Calculated properties

GeBi2Se2Te2, isolated sheet by DFT-PBE (remark: doubtful) => ionisation energy 5.80 eV
As2S3 (arsenic trisulfide), isolated sheet, using the As2Se3 cell parameters by DFT-PBE => ionisation energy 5.74 eV
PtS2 (platinum disulfide), isolated sheet by DFT (r2SCAN) => ionisation energy 6.66 eV
ZrSn2S6, sheet by vdW-DF-cx => ionisation energy 6.66 eV
GaSe, sheet by r2SCAN+D3(BJ)-ATM => ionisation energy 6.05 eV
Ga4Se3S, sheet, +1% biaxial strain in its plane by HSEsol (remark: doubtful: the step to a band edge, which was taken from another method's bands, may not hold here) => ionisation energy 6.43 eV
GeBi2Te4, isolated sheet, uniaxially strained by +2% along a shortest lattice vector by PBE0@PBE (remark: doubtful) => ionisation energy 5.23 eV
WS2 (tungsten disulfide), isolated sheet, both in-plane lattice constants changed by -0.8% by WC => ionisation energy 5.71 eV
Mo2SSe3, isolated sheet, uniaxially strained by +3% along a shortest lattice vector by DFT-PBE (remark: doubtful) => ionisation energy 5.34 eV
Sb2SeTe2, isolated sheet by DFT (r2SCAN) (remark: doubtful) => ionisation energy 5.02 eV
CuBr, sheet, on the lattice of CuI by hybrid DFT (HSE06) => ionisation energy 6.38 eV
PbI2 (lead iodide), isolated sheet by DFT (r2SCAN) => ionisation energy 6.69 eV
AuHO2, sheet, -1.5% uniaxial strain along a shortest lattice vector by DFT (r2SCAN) (remark: doubtful) => ionisation energy 6.73 eV
CdI2 (cadmium iodide), isolated sheet by DFT-PBEsol => ionisation energy 6.30 eV
SnO (tin monoxide), isolated sheet, uniaxially strained by +2% along a shortest lattice vector by PBE+D3(BJ) => ionisation energy 5.41 eV
NbS2Cl2, isolated sheet by HSE06@PBE => ionisation energy 6.02 eV
InSe, sheet, +2.4% uniaxial strain in its plane, at right angles to a shortest lattice vector by DFT (r2SCAN) => ionisation energy 6.19 eV
Pd2TeSeS2, isolated sheet by DFT-PBEsol (remark: doubtful) => ionisation energy 5.29 eV
WMoTe4, isolated sheet by DFT-PBE => ionisation energy 4.77 eV
Hf4TiSe10, isolated sheet by LAK => ionisation energy 5.86 eV
BiSbSe3, isolated sheet by DFT-PBEsol => ionisation energy 5.78 eV
Bi2Se2Te, isolated sheet, both in-plane lattice constants changed by +0.8% by DFT (LDA) => ionisation energy 6.12 eV
HfZrSiGeTe8, isolated sheet by DFT-PBEsol => ionisation energy 4.62 eV
In2ClBr, isolated sheet, both in-plane lattice constants changed by +1% by DFT (r2SCAN) (remark: doubtful) => ionisation energy 5.31 eV